hexagonal Zn15Ti [P-6m2, no. 187] by DFT-r2SCAN => imaginary part of the dielectric constant due to interband transitions at 3 eV 20, imaginary part of the dielectric constant due to interband transitions at 5 eV 3.5
orthorhombic Ir2Rh3Ca2B4 [Fmmm, no. 69] by DFT-r2SCAN => imaginary part of the dielectric constant due to interband transitions at 3 eV 12, imaginary part of the dielectric constant due to interband transitions at 5 eV 8.1
hexagonal Sn6V6Ho [P6/mmm, no. 191] by DFT-r2SCAN => imaginary part of the dielectric constant due to interband transitions at 0.5 eV 76, imaginary part of the dielectric constant due to interband transitions at 0.75 eV 42, imaginary part of the dielectric constant due to interband transitions at 1 eV 40, imaginary part of the dielectric constant due to interband transitions at 1.25 eV 29, imaginary part of the dielectric constant due to interband transitions at 1.5 eV 22, imaginary part of the dielectric constant due to interband transitions at 2 eV 16
tetragonal Pd4Sr2Ge3Sb [P-4m2, no. 115] by DFT-r2SCAN => imaginary part of the dielectric constant due to interband transitions at 0.5 eV 48, imaginary part of the dielectric constant due to interband transitions at 0.75 eV 38, imaginary part of the dielectric constant due to interband transitions at 1 eV 40, imaginary part of the dielectric constant due to interband transitions at 1.25 eV 31, imaginary part of the dielectric constant due to interband transitions at 1.5 eV 18, imaginary part of the dielectric constant due to interband transitions at 2 eV 11
rhombohedral Sn4AuIr2 [R-3m, no. 166] by DFT-r2SCAN => imaginary part of the dielectric constant due to interband transitions at 0.5 eV 50, imaginary part of the dielectric constant due to interband transitions at 0.75 eV 36, imaginary part of the dielectric constant due to interband transitions at 1 eV 24, imaginary part of the dielectric constant due to interband transitions at 1.25 eV 17, imaginary part of the dielectric constant due to interband transitions at 1.5 eV 17, imaginary part of the dielectric constant due to interband transitions at 2 eV 15
rhombohedral TiScBa2S6 [R-3m, no. 166] by DFT-r2SCAN => imaginary part of the dielectric constant due to interband transitions at 3 eV 4.5, imaginary part of the dielectric constant due to interband transitions at 5 eV 3.8
Mg5Au4Ge [P4/mmm] by DFT-r2SCAN => imaginary part of the dielectric constant due to interband transitions at 3 eV 2.9, imaginary part of the dielectric constant due to interband transitions at 5 eV 3.0
V5Si3 [I4/mcm] by DFT-r2SCAN => imaginary part of the dielectric constant due to interband transitions at 0.5 eV 82, imaginary part of the dielectric constant due to interband transitions at 0.75 eV 55, imaginary part of the dielectric constant due to interband transitions at 1 eV 40, imaginary part of the dielectric constant due to interband transitions at 1.25 eV 37, imaginary part of the dielectric constant due to interband transitions at 1.5 eV 32, imaginary part of the dielectric constant due to interband transitions at 2 eV 23
hexagonal Ru5Ta [P-62m, no. 189] by DFT-r2SCAN => imaginary part of the dielectric constant due to interband transitions at 0.5 eV 116, imaginary part of the dielectric constant due to interband transitions at 0.75 eV 107, imaginary part of the dielectric constant due to interband transitions at 1 eV 114, imaginary part of the dielectric constant due to interband transitions at 1.25 eV 73, imaginary part of the dielectric constant due to interband transitions at 1.5 eV 49, imaginary part of the dielectric constant due to interband transitions at 2 eV 44
tetragonal Cu3Mn [I4/mmm, no. 139] by DFT-r2SCAN => imaginary part of the dielectric constant due to interband transitions at 0.5 eV 40, imaginary part of the dielectric constant due to interband transitions at 0.75 eV 21, imaginary part of the dielectric constant due to interband transitions at 1 eV 12, imaginary part of the dielectric constant due to interband transitions at 1.25 eV 14, imaginary part of the dielectric constant due to interband transitions at 1.5 eV 12, imaginary part of the dielectric constant due to interband transitions at 2 eV 10
tetragonal Pd2TbSi2 [I4/mmm, no. 139] by DFT-r2SCAN => imaginary part of the dielectric constant due to interband transitions at 3 eV 7.5, imaginary part of the dielectric constant due to interband transitions at 5 eV 6.8
orthorhombic SnZn2Zr2 [Cmmm, no. 65] by DFT-r2SCAN => imaginary part of the dielectric constant due to interband transitions at 0.5 eV 24, imaginary part of the dielectric constant due to interband transitions at 0.75 eV 32, imaginary part of the dielectric constant due to interband transitions at 1 eV 39, imaginary part of the dielectric constant due to interband transitions at 1.25 eV 32, imaginary part of the dielectric constant due to interband transitions at 1.5 eV 28, imaginary part of the dielectric constant due to interband transitions at 2 eV 21